Calculated properties

At the PET-OMAD-S (machine-learned potential) level, NaLi3Be4Sb4 (I4mm) shows a Hill shear modulus of 19.35 GPa, an E_VRH of 50.28 GPa, a frequency of the highest optical mode at Γ in the computed cell of 476.5 cm⁻¹, an enthalpy of mixing ΔH_mix from the P4/nmm end members NaBeSb and LiBeSb of 16.52 meV per atom and a polycrystalline Poisson's ratio ν (Hill average) of 0.299.

According to PET-MAD-S 1.6 (machine-learned potential), PbCd3Se2S2 (Cm) has a Hill shear modulus of 12.22 GPa, an E_VRH of 32.79 GPa, a frequency of the highest optical mode at Γ in the computed cell of 307.2 cm⁻¹, an enthalpy of mixing ΔH_mix from the Cm end members PbCd3S4 and PbCd3Se4 of -9.245 meV per atom, a polycrystalline Poisson's ratio ν (Hill average) of 0.342 and a v_L (polycrystal) of 2.985 km s⁻¹.

According to PET-OMat-S (machine-learned potential), Ge4NiPd5Pt2Si4 (No. 107) has a Hill shear modulus of 40.35 GPa, an E_VRH of 110.4 GPa, a frequency of the highest optical mode at Γ in the computed cell of 377.8 cm⁻¹, an enthalpy of mixing ΔH_mix from the Pmm2 end members PtNi3Ge2Si2 and PtPd3Ge2Si2 of 12.48 meV per atom, a polycrystalline Poisson's ratio ν (Hill average) of 0.368 and a v_L (polycrystal) of 4.500 km s⁻¹.

According to MACE-MPA-0 (machine-learned potential), HfNbPd (No. 129) has a Hill shear modulus of 55.05 GPa, an E_VRH of 145.4 GPa, a second-order elastic constant C11 of 190.2 GPa, a second-order elastic constant C12 of 112.6 GPa, a second-order elastic constant C13 of 97.71 GPa and a second-order elastic constant C33 of 218.4 GPa.

At the PET-OMAD-S (machine-learned potential) level, Pb5SSe3Te (No. 8) shows a Hill shear modulus of 21.37 GPa, an E_VRH of 55.64 GPa, a polycrystalline Poisson's ratio ν (Hill average) of 0.302, a v_L (polycrystal) of 3.020 km s⁻¹, a S-wave velocity of the polycrystalline material of 1.609 km s⁻¹ and a θ_D^el of 174.6 K.

At the rigid-ion Morse (force field) level, BaMg4O14SrTi4 (No. 8) shows a Hill shear modulus of 59.30 GPa, an E_VRH of 153.8 GPa, a frequency of the highest optical mode at Γ in the computed cell of 833.4 cm⁻¹, an enthalpy of mixing ΔH_mix from the Cm end members SrMg2Ti2O7 and BaMg2Ti2O7 of 1.054 meV per atom, a polycrystalline Poisson's ratio ν (Hill average) of 0.297 and a v_L (polycrystal) of 6.894 km s⁻¹.

According to MACE-MPA-0 (machine-learned potential), Ge4PdPt3Zr4 (No. 6) has a Hill shear modulus of 79.26 GPa, an E_VRH of 205.6 GPa, a frequency of the highest optical mode at Γ in the computed cell of 232.5 cm⁻¹, an enthalpy of mixing ΔH_mix from the Pnma end members ZrPtGe and ZrPdGe of -2.454 meV per atom, a polycrystalline Poisson's ratio ν (Hill average) of 0.297 and a v_L (polycrystal) of 5.056 km s⁻¹.

At the PET-OMat-S (machine-learned potential) level, Al3Co4Ge4Si (No. 121) shows a Hill shear modulus of 43.00 GPa, an E_VRH of 115.7 GPa, a frequency of the highest optical mode at Γ in the computed cell of 321.8 cm⁻¹, an enthalpy of mixing ΔH_mix from the P4/nmm end members CoSiGe and CoAlGe of -5.632 meV per atom, a polycrystalline Poisson's ratio ν (Hill average) of 0.345 and a v_L (polycrystal) of 5.522 km s⁻¹.